Task: estimate the RPBE result for asymmetric coincidence-site-lattice GB in bcc Mo, Σ = 75, 52.2°, (3 -4 0)/(2 -11 10), with O interstitial (position 73 in the MLIP stability order of 142 sites (most stable = 1), coverage of 0.67 solute atoms per nm²) (remark: not checked against measurements).
Answer: segregation energy from its most stable site in bulk Mo (negative if bound) -1.38 eV